Formula & Symmetry & Case & Functional & Remark & Result \\
\hline
near-interface Ge vacancy in SiO2/Si0.5Ge0.5(001) (Si0.5Ge0.5 pseudomorphic to Si) & - & depth 2.1 Å into Si0.5Ge0.5 measured from interface 1, site with 2 Ge and 2 Si bonding partners, Fermi energy at the Si0.5Ge0.5 VBM, μ_Ge referenced to Ge & HSE06 & one site in one model; the defect moves or rebonds away from this site; its rebonding leaves an atom further out short of a bond; not checked against measurements & defect formation energy in charge state -2 2.59 eV \\
interstitial H near the interface of SiO2 on Si(001) under 1.5% biaxial compression & - & 1.4 Å into the amorphous SiO2 from interface 1, bonded to 1 Si at charge +1, bonded to 1 O at charge -1, Fermi level at the VBM of Si, against H2 molecules & r²SCAN & one site in one model; not checked against measurements & defect formation energy in charge state +1 -0.42 eV \\
As vacancy near the interface of Al2O3 on an As-terminated In0.5Ga0.5As(001) surface & - & 6.8 Å into the In0.5Ga0.5As from interface 1, the upper As-terminated (001) face of In0.5Ga0.5As against Al2O3, at a site bonded to 2 Ga + 2 In, Fermi level at the VBM of In0.5Ga0.5As, against grey As & HSE06 & one site in one model; not checked against measurements & defect formation energy in charge state +3 2.58 eV; defect formation energy in charge state +2 2.65 eV; defect formation energy in charge state +1 2.10 eV; defect formation energy in charge state 0 2.86 eV; defect formation energy in charge state -1 3.54 eV \\
CCCH2CC(O)O adsorbed on the Ir(100) surface & - & - & rev-vdW-DF2 & this method missed its lab check & reaction energy to form it from the gases CH4, H2O and H2 5.52 eV \\
SiH3SiHSiH3 adsorbed on Si-terminated tetragonal WSi2(112) precovered with 4.8 CH3 per nm² & - & 1.24 nm² cell & rev-vdW-DF2 & this method missed its lab check on clean surfaces; the layer rearranges into a higher form than its reference, and a lower one may exist & energy of formation from SiH4(g) and H2(g) 0.22 eV; shift in adsorption energy vs. the clean surface (positive if weaker) 1.35 eV \\
Zr(CH3NCH2)(N(CH3)2)2Cp adsorbed on Al-terminated D023-ZrAl3(110) & - & - & optB88-vdW//rev-vdW-DF2 & the same calculation in rev-vdW-DF2 missed its lab check & formation energy taking Zr(s), CH4(g), NH3(g) and H2(g) as the reference states 6.75 eV \\
atomic H on CH2CHCH2-precovered Ru(0001) (2.9 CH2CHCH2/nm²) & - & periodic surface cell of 1.02 square nanometres & r²SCAN+rVV10//rev-vdW-DF2 & the same calculation in rev-vdW-DF2 missed its lab check on clean surfaces & reaction energy of formation from gaseous H2 -0.72 eV; shift in adsorption energy vs. the clean surface (positive if weaker) 0.01 eV \\
c-C(O)CCH2CHCHCCHCH/Rh(100) & - & - & rev-vdW-DF2 & this method missed its lab check & reaction energy to form it from the gases H2O, CH4 and H2 7.67 eV \\
SiHCH3 on (010)-oriented NiSi with a mixed Ni/Si terminating layer (crystal axes chosen so that b < a < c) & - & - & RPBE//rev-vdW-DF2 & the same calculation in rev-vdW-DF2 missed its lab check; some starts fell apart, so it may be short-lived & reaction energy to form it from the gases CH4, SiH4 and H2 -0.45 eV \\
H at an interstitial site near the interface between the WS2 monolayer and its amorphous HfO2 overlayer & - & 0.4 Å into the monolayer WS2 from interface 1, bonded to 1 O at charge +1, bonded to 1 Hf at charge -1, Fermi level at the VBM of monolayer WS2, against H2 molecules & HSE06+D3(BJ) & one site in one model; not checked against measurements & defect formation energy in charge state +1 -2.22 eV; defect formation energy in charge state 0 1.75 eV \\
hydrogen interstitial close to the amorphous HfO2/amorphous InGaZn4O7 interface & - & 5.8 Å from interface 2 in a-HfO2, bonded to 1 O for q = +1 and to 2 Hf for q = -1, EF at the VBM of a-InGaZn4O7, relative to H2 molecules & HSE06 & one site in one model; its depth differs with its charge; not checked against measurements & defect formation energy in charge state -1 4.53 eV \\
Ga_As near the Al2O3/As-terminated GaAs(001) interface & - & 9.4 Å into the GaAs from interface 2, the lower As-terminated (001) face of GaAs against Al2O3, at a site bonded to 4 Ga, Fermi level at the VBM of GaAs, against α-Ga and grey As & r²SCAN & one site in one model; not checked against measurements & defect formation energy in charge state -2 3.03 eV \\
Si at the C site near the SiO2/polar 4H-SiC interfaces, model no. 3 & - & 0.5 Å into the 4H-SiC from interface 2, the C face, (000-1), of 4H-SiC against SiO2, at a site bonded to 4 Si, Fermi level at the VBM of 4H-SiC, against Si and graphite & HSE06 & one site in one model; not converged with the cell's size; not checked against measurements & defect formation energy in charge state +2 2.88 eV \\
single O vacancy near where noncrystalline Al2O3 meets the (11-20) face of ZnO & - & 5.5 Å into the ZnO from interface 1, at a site bonded to 4 Zn, Fermi level at the VBM of ZnO, against O2 molecules & HISS & one site in one model; not checked against measurements & defect formation energy in charge state +2 -0.07 eV; defect formation energy in charge state +1 2.40 eV; defect formation energy in charge state 0 4.39 eV \\
oxygen interstitial close to the amorphous Al2O3/amorphous SiO2 interface & - & 5.5 Å into the amorphous SiO2 from interface 1, bonded to 2 Si at charge +1, bonded to 2 Si at charge -2, Fermi level at the VBM of amorphous Al2O3, against O2 molecules & r²SCAN & one site in one model; the defect moves or rebonds away from this site; not converged with the cell's size; not checked against measurements & defect formation energy in charge state +1 1.15 eV; defect formation energy in charge state 0 0.71 eV \\
vacant O site near the boundary between non-crystalline La2O3 and non-crystalline SiO2 & - & 4.0 Å into a-La2O3 from interface 2, 4 La neighbors, EF = E_VBM(a-La2O3), O2 molecule reference & r²SCAN & one site in one model; the defect moves or rebonds away from this site; not converged with the cell's size; a lower structure may be missing; not checked against measurements & defect formation energy in charge state +2 1.02 eV \\
SiHI2 on Si-terminated NbSi2(10-12) with 5.2 I atoms per nm² preadsorbed & - & periodic surface cell of 1.53 square nanometres & RPBE//rev-vdW-DF2 & the same calculation in rev-vdW-DF2 missed its lab check on clean surfaces; the surface itself rearranges & reaction energy to form it from the gases HI, SiH4 and H2 -0.55 eV \\
CH3NH on the Al/Cu-terminated (101) facet of the θ phase of CuAl2 & - & - & r²SCAN+rVV10//rev-vdW-DF2 & the same calculation in rev-vdW-DF2 missed its lab check & reaction energy to form it from the gases CH4, NH3 and H2 -0.11 eV \\
Ni(CH2CHCH)Cp adsorbed on Al-terminated Ni2Al3(10-11) & - & - & r²SCAN+rVV10//rev-vdW-DF2 & the same calculation in rev-vdW-DF2 missed its lab check; some starts fell apart, so it may be short-lived & formation energy with Ni(s), CH4(g) and H2(g) as reference states 7.81 eV \\
V_In near the In0.5Ga0.5As/InP(001) interface, with the In0.5Ga0.5As pseudomorphic & - & 6.7 Å into the InP from interface 1, at a site bonded to 4 P, Fermi level at the VBM of In0.5Ga0.5As, against tetragonal In & r²SCAN & one site in one model; not checked against measurements & defect formation energy in charge state -2 4.46 eV; defect formation energy in charge state -3 4.74 eV \\
N(CH3)2_ad on the mixed Co–Si termination of CoSi(100) already covered by Si adatoms at an areal density of 12.8 nm⁻² & - & periodic surface cell of 1.17 square nanometres & rev-vdW-DF2 & this method missed its lab check on clean surfaces & reaction energy to form it from the gases CH4, NH3 and H2 0.83 eV; shift in adsorption energy vs. the clean surface (positive if weaker) 0.08 eV \\
TiSi2 & Cmcm & neutral Si vacancy, rich limits set by the pure elements or spontaneous vacancies, ignoring other compounds & r²SCAN & not checked against measurements & defect formation energy (Ti-rich) 0.00 eV; defect formation energy (Si-rich) 0.71 eV \\
CoCl* on Al/Co-terminated CoAl(110) precovered with 6.6 Cl*/nm² & - & periodic surface cell of 0.91 square nanometres & optB88-vdW//rev-vdW-DF2 & the same calculation in rev-vdW-DF2 missed its lab check on clean surfaces & formation energy with Co(s), HCl(g) and H2(g) as reference states 0.17 eV \\
Ga_Al substitutional defect near the Al2O3/Al0.25Ga0.75N(0001) interface & - & 2.2 Å into the amorphous Al2O3 from interface 1, the Ga face, (0001), of Al0.25Ga0.75N against Al2O3, at a site bonded to 5 O, Fermi level at the VBM of Al0.25Ga0.75N, against α-Ga and fcc Al & r²SCAN & one site in one model; not checked against measurements & defect formation energy in charge state 0 2.86 eV \\